Simulation summary

Q: What does r2SCAN+rVV10 give for tetragonal RuIn3(100)/monoclinic BiVO4(010)?
A: The interfacial work of separation is 0.905 J m⁻², the d_min (film–substrate) is 2.10 angstrom and the dipole potential step across the interface is -0.945 eV.

Q: What does r2SCAN+rVV10 with HSE06 band edges give for cubic GaAs(110) with a half-Heusler YPtSb(110) overlayer?
A: The Ev(film) - Ev(substrate) is 0.893 eV and the Ec(film) - Ec(substrate) is 0.230 eV.

Task: estimate the r2SCAN+rVV10 with HSE06 band edges result for a cubic ZrN(100) contact on β-Lu2Si2O7(110) (remark: this method failed a lab check: a barrier's change between two metals on one substrate).
Answer: electron Schottky barrier 1.41 eV and hole Schottky barrier 5.31 eV

Q: What does r2SCAN+rVV10 give for pyrochlore Bi2Ru2O7(100)/L12 VRh3(100)?
A: The interfacial work of separation is 2.88 J m⁻², the d_min (film–substrate) is 1.80 angstrom and the junction contact potential is -0.635 eV.